cubic diamond (C), Al interstitial (Al_i), N_defect = 1e20 cm^-3, charge state -1, free-carrier scattering omitted; PBEsol (partly with r2SCAN force constants) + T-matrix and Boltzmann transport (remark: the same calculation in r2SCAN missed its lab check on dopants that give free carriers; from a small supercell, whose images affect the defect strongly); reduction of the lattice thermal conductivity at 300 K: 78 %; added thermal resistivity at 300 K: 1.5 m K/kW
3C-SiC [F-43m], Be on Si's site, charge -1, 1 unpaired electron, no free-carrier scattering, 1e20 defects/cm³; HSE06 (partly with r2SCAN force constants) + T-matrix and Boltzmann transport (remark: the same calculation in r2SCAN missed its lab check on dopants that give free carriers; the defect's scattering is probably a little low; leaves out scattering by the defect's spin or reorientation; may not be converged in the phonon mesh; from a small supercell, whose images affect the defect strongly); reduction of the lattice thermal conductivity at 300 K: 45 %; added thermal resistivity at 300 K: 1.5 m K/kW